Computed values

Compound; Symmetry; System; Method; Remark; Result
M'-TaYO4; P2/c, No. 13; neutral Y on the Ta site, supercell of 24 atoms; HSE06@PBE; doubtful; net spin moment of the cell 2 μB
ZrSeTe; P3m1, No. 156; 2D sheet, 3 layers thick; PBE+D3(BJ); -; density of states within about 0.2 eV of the Fermi level 0.253 states/eV per atom
ordered InSe0.5S0.5; P3m1, No. 156; 2D sheet, 3 layers thick; HSE06@PBE; -; calculated smallest direct gap 1.575 eV
(010) BiCdO2Br surface; P21/m, No. 11; 8.4 Å thick film; hybrid DFT (HSE06); -; ionization energy 7.1 eV